First-principles data

Ziman's formula (on r2SCAN's electron-phonon coupling, with PBEsol's spin-orbit correction) gives Sc4GeTe3 [R3m] (spin-orbit: if heavy) a d ln ρ$_{e}$-ph/dT at T = 300 K (r2SCAN, SOC-corrected where applicable) of 0.361 % per K.

Ziman's formula (on r2SCAN's electron-phonon coupling, with PBEsol's spin-orbit correction) predicts that RbAu3Sn4 [P4/mmm] has a d ln ρ$_{e}$-ph/dT at T = 300 K (r2SCAN, SOC-corrected where applicable) of 0.340 % per K.

Ziman's formula (on r2SCAN's electron-phonon coupling, with PBEsol's spin-orbit correction) gives rhombohedral CsAuCd$_{2}$ [R3m] a d ln ρ$_{e}$-ph/dT at T = 300 K (r2SCAN, SOC-corrected where applicable) of 0.338 % per K.

Ziman's formula (on r2SCAN's electron-phonon coupling, with PBEsol's spin-orbit correction) gives rhombohedral ZrTaC$_{2}$ [R$\bar{3}$m] a d ln ρ$_{e}$-ph/dT at T = 300 K (r2SCAN, SOC-corrected where applicable) of 0.447 % per K.

Ziman's formula (on r2SCAN's electron-phonon coupling, with PBEsol's spin-orbit correction) predicts that ScGa2Te4 [R-3m] has a d ln ρ$_{e}$-ph/dT at T = 300 K (r2SCAN, SOC-corrected where applicable) of 0.344 % per K.

Ziman's formula (on r2SCAN's electron-phonon coupling, with PBEsol's spin-orbit correction) gives rock-salt thorium nitride a d ln ρ$_{e}$-ph/dT at T = 300 K (r2SCAN, SOC-corrected where applicable) of 0.391 % per K.

Ziman's formula (on r2SCAN's electron-phonon coupling, with PBEsol's spin-orbit correction) predicts that tetragonal TaSiAs [P4/nmm] has a d ln ρ$_{e}$-ph/dT at T = 300 K (r2SCAN, SOC-corrected where applicable) of 0.378 % per K.

Ziman's formula (on r2SCAN's electron-phonon coupling, with PBEsol's spin-orbit correction) gives rhombohedral Sr$_{2}$PtGa [R3m] a d ln ρ$_{e}$-ph/dT at T = 300 K (r2SCAN, SOC-corrected where applicable) of 0.344 % per K.

Ziman's formula (on r2SCAN's electron-phonon coupling, with PBEsol's spin-orbit correction) predicts that hexagonal CaHg$_{2}$ [P6/mmm] has a d ln ρ$_{e}$-ph/dT at T = 300 K (r2SCAN, SOC-corrected where applicable) of 0.339 % per K.

Ziman's formula (on r2SCAN's electron-phonon coupling, with PBEsol's spin-orbit correction) gives orthorhombic CsPd$_{2}$Sb [Pmmn] a d ln ρ$_{e}$-ph/dT at T = 300 K (r2SCAN, SOC-corrected where applicable) of 0.344 % per K.

Ziman's formula (on r2SCAN's electron-phonon coupling, with PBEsol's spin-orbit correction) gives tetragonal YTaCo$_{4}$B$_{4}$ [P4/mmm] a d ln ρ$_{e}$-ph/dT at T = 300 K (r2SCAN, SOC-corrected where applicable) of 0.407 % per K.

Ziman's formula (on r2SCAN's electron-phonon coupling, with PBEsol's spin-orbit correction) gives NbW2B4 [Immm] a d ln ρ$_{e}$-ph/dT at T = 300 K (r2SCAN, SOC-corrected where applicable) of 0.413 % per K.